Computed values

r2SCAN with half a core hole predicts that an O atom (of a hydroxyl; neighbours In at 2.14 Å (which has 6 O), Zn at 2.21 Å (6 O); H at 0.981 Å; 0.98 Å from the defect) at interstitial H (charge +1; as a hydroxyl; nearest metals Zn at 2.5 Å, Zn at 2.5 Å, In at 2.6 Å, In at 2.8 Å and In at 3.1 Å) in glassy InGaZnO4 (1 eV broadening, energy scale calibrated to ZnO's measured peak) (remark: not checked against measurements; a learned potential made the glass; includes a lasting rearrangement of the glass) has an O K-edge absorption cross section at the 1st of 3 peaks of 0.57 Mb, a σ_peak (O K-edge, 2nd of 3 peaks) of 0.70 Mb and an absolute height of the 3rd of 3 oxygen K-edge absorption peaks of 1.40 Mb.
r2SCAN with a full core hole gives an O atom (neighbours Zn at 1.92 Å (which has 5 O), Ga at 2.06 Å (6 O), Zn at 2.08 Å (4 O), In at 2.12 Å (6 O)) in amorphous In-Ga-Zn oxide (In:Ga:Zn = 1:1:2) (defect-free, quenched sample 2, 1 eV broadening, energy scale calibrated to ZnO's measured peak) (remark: not checked against measurements; a learned potential made the glass) an O K-edge absorption cross section at the 1st of 3 peaks of 1.11 Mb, a σ_peak (O K-edge, 2nd of 3 peaks) of 0.93 Mb and an absolute height of the 3rd of 3 oxygen K-edge absorption peaks of 0.45 Mb.
r2SCAN with half a core hole predicts that an O atom (neighbours Ga at 1.87 Å (which has 3 O), Ga at 1.87 Å (4 O), Ga at 1.94 Å (5 O); 2.42 Å from the defect) at an O vacancy (charge 0; the missing O was bonded to 3 Ga; nearest metals Ga at 1.3 Å, Ga at 1.7 Å, Ga at 3.0 Å, Ga at 3.2 Å and Ga at 3.3 Å) in glassy Ga2O3 (1 eV broadening, energy scale calibrated to ZnO's measured peak) (remark: not checked against measurements; a learned potential made the glass; includes a lasting rearrangement of the glass) has an O K-edge absorption cross section at the 1st of 4 peaks of 1.11 Mb, a σ_peak (O K-edge, 2nd of 4 peaks) of 0.96 Mb, an absolute height of the 3rd of 4 oxygen K-edge absorption peaks of 1.03 Mb and a σ_abs at the 4th of 4 O K-edge maxima of 0.64 Mb.
r2SCAN with a full core hole gives an O atom (neighbours Ga at 1.83 Å (which has 4 O), Ga at 1.86 Å (3 O), Zn at 1.93 Å (4 O); 2.71 Å from the defect) at an O vacancy (charge 0; the missing O was bonded to 3 In and 1 Ga; nearest metals Ga at 1.8 Å, In at 2.0 Å, In at 2.4 Å, In at 2.5 Å and Ga at 3.5 Å) in non-crystalline In–Ga–Zn oxide with [In]:[Ga]:[Zn] = 2:1:2 (1 eV broadening, energy scale calibrated to ZnO's measured peak) (remark: not checked against measurements; a learned potential made the glass) an O K-edge absorption cross section at the 1st of 4 peaks of 0.98 Mb, a σ_peak (O K-edge, 2nd of 4 peaks) of 0.82 Mb, an absolute height of the 3rd of 4 oxygen K-edge absorption peaks of 0.62 Mb and a σ_abs at the 4th of 4 O K-edge maxima of 0.53 Mb.